Computed values

Task: estimate the DFT (r2SCAN) result for Al3Au2Sr2 [No. 12].
Answer: Au quadrupolar coupling magnitude 173 MHz and highest Au NQR frequency 94.4 MHz

Task: estimate the GW (G0W0@r2SCAN) result for CuErS2 [No. 62] (remark: 4f levels left out).
Answer: calculated band gap 2.92 eV

Task: estimate the HSE06 with spin–orbit coupling result for holes in Sb2O8STe [No. 2].
Answer: peak τ-scaled power factor σS²/τ at 300 K 9.3 ×10¹⁰ W/(m K² s), peak τ-scaled power factor σS²/τ at 600 K 17 ×10¹⁰ W/(m K² s) and peak τ-scaled power factor σS²/τ at 900 K 21 ×10¹⁰ W/(m K² s)

Task: estimate the r2SCAN with spin–orbit coupling result for Cu3Pd13 [No. 38].
Answer: anisotropy constant K 0.016 MJ/m³ and magnetic anisotropy energy (MAE) 0.0017 meV per magnetic atom

Task: estimate the HSE06 with spin–orbit coupling result for holes in alpha-zinc molybdate (remark: The holes are so heavy that they may hop rather than move in bands, which the calculation assumes).
Answer: peak τ-scaled power factor σS²/τ at 300 K 4.2 ×10¹⁰ W/(m K² s), peak τ-scaled power factor σS²/τ at 600 K 5.2 ×10¹⁰ W/(m K² s) and peak τ-scaled power factor σS²/τ at 900 K 5.9 ×10¹⁰ W/(m K² s)

Q: What does DFT (r2SCAN) give for the 197Au Mössbauer effect in In4Au2Ca [No. 65]?
A: The quadrupolar splitting for Au is -2.39 mm/s, the electric field gradient V_zz at Au is -22.3 ×10²¹ V/m² and the EFG asymmetry (Au) is 0.25.

Q: What does r2SCAN with spin–orbit coupling give for Ni3CoLa2 [No. 166]?
A: The lanthanum orbital moment m_orb for S ∥ c is 0.000 μB, the nickel orbital moment m_orb for S ∥ c is 0.012 μB, the cobalt orbital moment m_orb for S ∥ c is 0.064 μB, the μ_orb of La (spins ∥ [120]) is -0.006 μB, the μ_orb of Ni (spins ∥ [120]) is 0.015 μB and the μ_orb of Co (spins ∥ [120]) is 0.068 μB.

Q: What does r2SCAN with spin–orbit coupling give for MnH2Se2 [C2/m]?
A: The orbital moment of Se with magnetisation in the [0.04 0 1] direction is 0.017 μB and the m_orb(Se) for M ∥ b is 0.010 μB.

Task: estimate the DFT (r2SCAN) result for zinc silicon arsenide [No. 160].
Answer: Zn root mean square displacement (1D RMSD) at 298 K 0.116 angstrom, Si root mean square displacement (1D RMSD) at 298 K 0.093 angstrom and As root mean square displacement (1D RMSD) at 298 K 0.096 angstrom

Task: estimate the DFT (r2SCAN) result for PtRhNiTi [No. 47].
Answer: electric field gradient V_zz at Pt 11.9 ×10²¹ V/m² and EFG asymmetry (Pt) 0.57

Task: estimate the DFT (r2SCAN) result for V4MgS8 [No. 166].
Answer: Fermi-level density of states 0.19 per eV per atom and γ_bare 6.0 mJ/(mol K²)

Q: What does DFT (r2SCAN) give for La2Rh2PtSi3 [Amm2]?
A: The electric field gradient V_zz at Pt is 52.0 ×10²¹ V/m² and the EFG asymmetry (Pt) is 0.04.

Q: What does r2SCAN+rVV10 give for a Zn2SnO4(101) [spinel (111)]/Ca2Pt3O8(0001) stack?
A: The W_sep is 1.57 J m-2 and the dipole potential step across the interface is 0.91 eV.

Task: estimate the DFT (r2SCAN) result for the 197Au Mössbauer spectrum of ZrAuSn2 [P4/nmm].
Answer: quadrupolar splitting for Au -0.24 mm/s, electric field gradient V_zz at Au -2.27 ×10²¹ V/m² and EFG asymmetry (Au) 0.00

Q: What does r2SCAN+U give for AgFeSe2O8 [No. 12] (temp. 300 K)?
A: The lattice contribution to the b-axis thermal conductivity is 2.0 W/mK.

Q: What does r2SCAN with HSE06 band edges give for copper-site manganese (Mn_Cu) in GaHg2CuS4 [No. 82] (at the chemical potential limit most favorable to the defect) (remark: further charges may be stable)?
A: The ΔE_f(q = +1) with the Fermi energy at the VBM is -0.67 eV.

Q: What does r2SCAN with HSE06 band edges give for oxygen-site carbon (C_O) in NiAs-type barium oxide?
A: The double acceptor level (1−/2−) below E_c is 0.27 eV.

Task: estimate the DFT (r2SCAN) result for the 197Au Mössbauer effect in AuCu6 [No. 166].
Answer: quadrupolar splitting for Au -0.37 mm/s, electric field gradient V_zz at Au -3.47 ×10²¹ V/m² and EFG asymmetry (Au) 0.00

Q: What does r2SCAN+rVV10 give for the 189Os Mössbauer spectrum of Os2OF8 [C2/m]?
A: The electric quadrupole interaction parameter eQV_zz for osmium is -19.78 mm/s, the electric field gradient V_zz at Os is -27.8 ×10²¹ V/m² and the EFG asymmetry (Os) is 0.49.

Task: estimate the r2SCAN+U result for V4CaO10 [No. 25].
Answer: Ca root mean square displacement (1D RMSD) at 298 K 0.088 angstrom, V root mean square displacement (1D RMSD) at 298 K 0.081 angstrom and O root mean square displacement (1D RMSD) at 298 K 0.107 angstrom

Task: estimate the DFT (r2SCAN) result for the 197Au Mössbauer effect in Zn2AuBa4 [No. 63].
Answer: quadrupolar splitting for Au -1.19 mm/s, electric field gradient V_zz at Au -11.2 ×10²¹ V/m² and EFG asymmetry (Au) 0.03

Q: What does DFT (r2SCAN) give for CoCrMo [No. 74]?
A: The Curie–Weiss θ is -100 K.

Q: What does DFT (r2SCAN) give for SbOF3 [No. 19]?
A: The Sb root mean square displacement (1D RMSD) at 298 K is 0.078 angstrom, the O root mean square displacement (1D RMSD) at 298 K is 0.104 angstrom and the F root mean square displacement (1D RMSD) at 298 K is 0.124 angstrom.

Q: What does r2SCAN with spin–orbit coupling give for Bi2MnZr3Hf3 [No. 189]?
A: The anisotropy constant K is 0.89 MJ/m³ and the magnetic anisotropy energy (MAE) is 1.1 meV per magnetic atom.

Q: What does r2SCAN with HSE06 band edges give for oxygen-site nitrogen (N_O) in YLa3O6 [No. 206] (at the chemical potential limit most favorable to the defect)?
A: The ΔE_f(q = +1) with the Fermi energy at the VBM is 0.69 eV.

Task: estimate the HSE06 with spin–orbit coupling result for holes in CdCl2-type nickel dioxide.
Answer: absolute Seebeck coefficient S(T = 600 K) at doping level N = 1e+18 cm⁻³ 805 μV/K, absolute Seebeck coefficient S(T = 600 K) at doping level N = 1e+19 cm⁻³ 607 μV/K, absolute Seebeck coefficient S(T = 600 K) at doping level N = 1e+20 cm⁻³ 408 μV/K and absolute Seebeck coefficient S(T = 600 K) at doping level N = 1e+21 cm⁻³ 211 μV/K

Q: What does r2SCAN+rVV10 give for HgTl8S4 [No. 166]?
A: The electric field gradient V_zz at Hg is 3.14 ×10²¹ V/m², the EFG asymmetry (Hg) is 0.00, the Hg quadrupolar coupling magnitude is 29.4 MHz and the highest Hg NQR frequency is 14.7 MHz.

Q: What does DFT (r2SCAN) give for AgPtSc2 [No. 123]?
A: The electric field gradient V_zz at Pt is -4.75 ×10²¹ V/m² and the EFG asymmetry (Pt) is 0.00.

Q: What does DFT (r2SCAN) give for the ScCo2/4H-SiC(0001) interface?
A: The interfacial energy γ is 1.33 J m-2.

Q: What does r2SCAN with spin–orbit coupling give for MnBaS2 [No. 129]?
A: The μ_orb of Mn (spins ∥ [110]) is 0.007 μB and the μ_orb of Mn (spins ∥ [1 −1 0]) is 0.007 μB.

Q: What does r2SCAN with spin–orbit coupling give for RuMnLaGe2 [No. 119]?
A: The lanthanum orbital moment m_orb for S ∥ c is 0.000 μB, the manganese orbital moment m_orb for S ∥ c is 0.021 μB, the m_L(La) with spins along the a direction is -0.002 μB, the m_L(Mn) with spins along the a direction is 0.023 μB and the m_L(Ru) with spins along the a direction is 0.021 μB.

Task: estimate the HSE06 with spin–orbit coupling result for Ta3YN6 [No. 11].
Answer: undoped thermopower S at 600 K with relaxation time inversely proportional to the DOS -278 μV/K